DFT results

Calculations on tetragonal ordered Zn0.5Cd0.5S (P4/mmm, tetragonal) with RPA@r²SCAN (remark: doubtful: the cell and its end members may not have kept one structure) yield a mixing enthalpy with respect to Fm-3m CdS and Fm-3m ZnS of 50.27 meV atom⁻¹.